Calculations on near-interface N_O plus H in an a-HfO2/a-InGaZn4O7 stack (0.5 angstroms inside the InGaZn4O7 (amorphous) from interface 1) with r2SCAN (remark: one site in one model; shallow levels aren't counted; the passivant doesn't stay bonded at the defect; a nearby site is lower; a lower state of another sort isn't counted; includes a wider rearrangement of the stack; its depth differs with its charge) yield an equilibrium charge state for EF = E_VBM of a-InGaZn4O7 of 4 e and a stable charge q with the Fermi energy at the amorphous InGaZn4O7 conduction-band edge of 0.00 e. Calculations on a Zn vacancy with added H near the interface of amorphous Al2O3 on amorphous InGaZn4O7 (2.4 Å into the amorphous InGaZn4O7 from interface 1) with r2SCAN (remark: one site in one model; shallow levels aren't counted) yield an equilibrium charge state for EF = E_VBM of a-InGaZn4O7 of 0.00 e and a stable charge q with the Fermi energy at the amorphous InGaZn4O7 conduction-band edge of -1 e.